Calculated properties

Formula & Space group & Case & Functional & Result \\
\hline
Hf$_3$Si & No. 139 & - & DFT (r2SCAN) & length of lattice vector a 4.129 Å; lattice constant c 9.141 Å \\
In$_2$Ga$_2$P$_3$As & No. 8 & (010) surface, 10.1 Å thick film & hybrid DFT (HSE06) & computed minimum direct band gap 2.095 eV \\